First-principles data

Crystal; Space group; Functional; Result
VTe₄O₁₂; P1, No. 1; r²SCAN shifted to the HSE06 gap; "calculated energy difference ΔE (absorption onset minus band gap) 0.05 eV; threshold energy for direct absorption of 10 per micrometer 4.04 eV; direct absorption coefficient at 589 nm 0.00 per μm; ideal solar conversion efficiency of a 0.5 micron thick PV cell without phonon-assisted absorption 9.0 %"
Na₂SrCl₄ (sodium strontium chloride); Cmcm, No. 63; r²SCAN+rVV10 shifted to the HSE06 gap; "threshold energy for direct absorption of 1 per micrometer 6.52 eV; calculated energy difference ΔE (absorption onset minus band gap) 0.04 eV; threshold energy for direct absorption of 10 per micrometer 7.36 eV; direct absorption coefficient at 589 nm 0.00 per μm; ideal solar conversion efficiency of a 0.5 micron thick PV cell without phonon-assisted absorption 0.0 %"